Within r2SCAN+rVV10, a full inhibitor layer of imidazole (bound by imidazole → C3H3N2* + ½ H2) on bare TiN(100) surface (1.78 nm² slab cell, inhibitor loading 3.9 molecules/nm²) is found to have a mean length of the N-Ti bonds to the surface of 2.26 Å, a mean length of the C-Ti bonds to the surface of 2.59 Å, a mean Bader charge of a molecule's largest adsorbed fragment of -0.63 e and a change in the cell's dipole moment from the uninhibited surface (positive if its positive end points outward) of -2.59 e Å.
Within r2SCAN+rVV10, rutile TiO₂ codoped with 1 In_Ti and 1 Ta_Ti per 8 f.u. (lowest-energy arrangement identified, zero stress, space group P1, ideal rutile cell setting with a ≤ b) (remark: this method missed its lab check; functionals give different space groups; the cell is polar, so this may be a frozen ferroelectric's response; undoped rutile TiO2 comes out much too soft) is found to have a soft-mode frequency along a of 25 cm-1, a soft-mode frequency along b of 25 cm-1, a soft-mode frequency along c of 90 cm-1, a soft-mode share of the ionic permittivity along a of 0.73, a soft-mode share of the ionic permittivity along b of 0.73 and a soft-mode share of the ionic permittivity along c of 0.40.
Mn at the (112̄1)[11̄00] symmetric tilt grain boundary of hcp Ru (areal solute density 1/0.84 nm⁻²) was studied in RPBE (remark: only its sign in r2SCAN was checked against measurements), where its Rice-Wang change in the work of separation per solute atom (negative if embrittling) (solute at its most stable site on either fracture surface) equals -0.50 eV.
Within r2SCAN on HSE06 geometries, the Fe_Ti defect in rutile titanium(IV) oxide (charge +2, spin 2, about Cs symmetry, nucleus: O with 1 Fe at 1.90 Å and 2 Ti at 1.95 to 2.00 Å, 1.9 Å from the atom with the most spin, mean of 2 alike) is found to have a quadrupole coupling eQVzz/h of ¹⁷O of -4.02 MHz and a net spin on the atom (in its Voronoi cell) of 0.077 electrons.
the surface reaction SiH₃CH₃_ads → CH₃_ads + SiH₃_ads at the Si/Ti-terminated (0001) surface of Ti₅Si₃ was studied in rev-vdW-DF2 (remark: this method missed its lab check; the program warned about an electronic state; it probably has a faster way to split), where its activation barrier from the adsorbed reactant equals 1.16 eV and its energy of the transition state relative to the gas-phase reactant equals -1.33 eV.
Within scalar-relativistic ωB97M-V, an isolated Mo⁰–Au⁰ atom pair (lowest electronic state found, relative to the separated-atom limit) (remark: not checked against measurements) is found to have an interaction energy (0.35 Å apart) of 11052.3 eV, an interaction energy (0.4 Å apart) of 7594.8 eV, an interaction energy (0.45 Å apart) of 5291.6 eV, an interaction energy (0.5 Å apart) of 3761.6 eV, an interaction energy (0.6 Å apart) of 2051.4 eV and an interaction energy (0.7 Å apart) of 1191.1 eV.
Within r2SCAN+rVV10, a stack of MoSe2, MoSe2 and WSe2 (bottom to top) in AbA BcB CbC stacking (stacking listed bottom to top, anions in uppercase, layers strained to a common in-plane lattice constant) (remark: not checked against measurements) is found to have a lattice constant of 3.303 Å, a biaxial strain of the MoSe2 layer of 0.01 %, a biaxial strain of the WSe2 layer of -0.02 %, an interlayer binding energy (per interface) of 21.87 meV/Å², an electrostatic potential step (vacuum above minus below) of -13.9 mV and an out-of-plane 2D polarization (positive upward) of -0.123 pC/m.
The W_Mo defect in body-centered cubic molybdenum was studied in PBEsol (remark: this method missed its lab check), where its relaxation volume equals 0.4 Å³, its slope of the formation energy with tensile biaxial strain in the (110) plane equals -7 meV/% and its slope of the formation energy with tensile strain under uniaxial stress along [100] equals -3 meV/%.